Simulation summary

| Formula | Space group | Case | Method | Remark | Result |
|---|---|---|---|---|---|
| a bilayer of GaSe-type GaInS2 (S-Ga-In-S from the bottom) on SnSe2 in AbC BaaB stacking | - | sites lettered from the bottom, anions in capitals, strained to a common lattice | optB86b-vdW | not checked against measurements | energy of the valence band top measured from the vacuum level above -6.292 eV; conduction-band minimum (CBM) measured from the upper-surface vacuum level -5.675 eV |
| Al2O3 on Si(001) | - | O atom (bonded to 1 Si at 1.80 Å and 2 Al at 1.84 to 1.95 Å; 1.8 Å from the defect's centre; 1.6 Å into the amorphous Al2O3 from the interface) at a Si dangling bond (backed by two Si and one O) (charge +1; 0.1 Å into the Si from the interface) in a stack | r²SCAN ΔSCF on HSE06 geometries | atoms' shifts narrowly missed their lab check; one small model of the interface | O 1s binding energy shift relative to the average inside the defect-free amorphous Al₂O₃ 1.09 eV |
| reaction Ti(N(CH3)2)3Cp(g) + 2 SiHCl3(g) → TiSi(s) + SiCl4(g) + 4 C2H4(g) + 3 HCN(g) + 2 H2(g) + 2 HCl(g) | - | - | optB88-vdW//rev-vdW-DF2 | this method missed its lab check, putting depositions too far uphill | reaction energy without zero-point or thermal corrections 9.65 eV; free energy change of the reaction at 200 °C, 1 bar of each gas 2.39 eV; free energy change of the reaction at 300 °C, 1 bar of each gas 1.07 eV; free energy change of the reaction at 400 °C, 1 bar of each gas -0.23 eV |
| ordered Hf₀.₅Zr₀.₅O₂ | Pc | Ta incorporated on the Hf sublattice neighboring F incorporated on the O sublattice, ferroelectric orthorhombic phase with alternating (001) planes of Hf and Zr, q = -2, at the O site neighboring 2 Hf at 2.13–2.25 Å and 2 Zr at 2.13–2.26 Å | DFT (r2SCAN) | such values missed their lab check | initial-state ΔE_B(O 1s), defective minus perfect crystal, for a single atom 1.8 Å from the defect centre (lower signed value of 2 site types there) -0.24 eV; O 1s BE(defective) − BE(pristine), initial state only, single atom, higher-valued of 2 kinds of site at 1.8 Å from the defect centre 0.12 eV; initial-state O 1s core-level shift ΔE_B with respect to the perfect crystal for the atom at 2.5 Å from the defect centre -0.61 eV; initial-state O 1s core-level shift ΔE_B with respect to the perfect crystal for the atom at 2.6 Å from the defect centre -0.28 eV; initial-state O 1s core-level shift ΔE_B with respect to the perfect crystal for the atom at 2.7 Å from the defect centre -0.19 eV; initial-state ΔE_B(O 1s), defective minus perfect crystal, for a single atom 3.2 Å from the defect centre (lower signed value of 2 site types there) -0.28 eV |